| Formula | Space group | Method | Remark | Result | measured |
|---|---|---|---|---|---|
| V6Si5 | Ibam, no. 72 | r2SCAN meta-GGA | - | largest site-resolved magnetic moment 0.90 μ_B; magnetic polarization J 0.11 T; magnitude of the spin polarisation of the Fermi-level density of states 16 %; energetic preference for ferromagnetism over the lowest-lying alternative ordering 12 meV per magnetic atom | - |
| ThCoSi | P63/mmc | r2SCAN meta-GGA | - | largest site-resolved magnetic moment 0.80 μ_B; magnetic polarization J 0.13 T; magnitude of the spin polarisation of the Fermi-level density of states 31 %; energetic preference for ferromagnetism over the lowest-lying alternative ordering 5.2 meV per magnetic atom | - |
| LaCo2Ge2 | I4/mmm, no. 139 | r2SCAN meta-GGA | - | largest site-resolved magnetic moment 1.10 μ_B; magnetic polarization J 0.00 T; magnitude of the spin polarisation of the Fermi-level density of states 0.0 %; energetic preference for ferromagnetism over the lowest-lying alternative ordering -24 meV per magnetic atom | - |
| ZrV2H3 | R-3, no. 148 | r2SCAN meta-GGA | the magnetic order is undecided | largest site-resolved magnetic moment 0.46 μ_B; magnetic polarization J 0.00 T; magnitude of the spin polarisation of the Fermi-level density of states 0.0 %; energetic preference for ferromagnetism over the lowest-lying alternative ordering -3 meV per magnetic atom | - |
| Tl2MnVI6 | R-3, no. 148 | r²SCAN+U | - | largest site-resolved magnetic moment 4.64 μ_B; magnetic polarization J 0.25 T; energetic preference for ferromagnetism over the lowest-lying alternative ordering 7 meV per magnetic atom | - |
| RbK2CoF6 | R-3m, no. 166 | r²SCAN+U | - | largest site-resolved magnetic moment 3.15 μ_B; magnetic polarization J 0.00 T; energetic preference for ferromagnetism over the lowest-lying alternative ordering -1 meV per magnetic atom | - |
| cubic Laves phase LuCo2 | Fd-3m | r2SCAN meta-GGA | - | largest site-resolved magnetic moment 1.50 μ_B; magnetic polarization J 0.58 T; magnitude of the spin polarisation of the Fermi-level density of states 69 %; energetic preference for ferromagnetism over the lowest-lying alternative ordering 63 meV per magnetic atom | - |
| Dy4Rh5Bi4 | P-43m, no. 215 | r2SCAN meta-GGA | 4f moments left out | largest site-resolved magnetic moment 0.67 μ_B; magnetic polarization J 0.06 T; magnitude of the spin polarisation of the Fermi-level density of states 16 %; energetic preference for ferromagnetism over the lowest-lying alternative ordering 46.2 meV per magnetic atom | - |
| PaUN2 | P4/mmm, no. 123 | r2SCAN meta-GGA | the magnetic order is undecided | largest site-resolved magnetic moment 1.38 μ_B; magnetic polarization J 0.32 T; magnitude of the spin polarisation of the Fermi-level density of states 40 %; energetic preference for ferromagnetism over the lowest-lying alternative ordering 2.1 meV per magnetic atom | - |
| NiAs-type CrTe | - | r²SCAN+rVV10 | - | largest site-resolved magnetic moment 3.84 μ_B; magnetic polarization J 1.00 T; magnitude of the spin polarisation of the Fermi-level density of states 100 %; energetic preference for ferromagnetism over the lowest-lying alternative ordering 83 meV per magnetic atom | ordered moment = 2.45 μB (NiAs type, for Cr), saturation magnetisation = 0.302 T (298 K) |
| Ni3S8 | R-3, no. 148 | r2SCAN meta-GGA | - | largest site-resolved magnetic moment 1.10 μ_B; magnetic polarization J 0.07 T; magnitude of the spin polarisation of the Fermi-level density of states 27 %; energetic preference for ferromagnetism over the lowest-lying alternative ordering -25 meV per magnetic atom | - |
| NaTi2O3 | P-3m1, no. 164 | r2SCAN meta-GGA | - | largest site-resolved magnetic moment 0.61 μ_B; magnetic polarization J 0.00 T; magnitude of the spin polarisation of the Fermi-level density of states 0.0 %; energetic preference for ferromagnetism over the lowest-lying alternative ordering -34 meV per magnetic atom | - |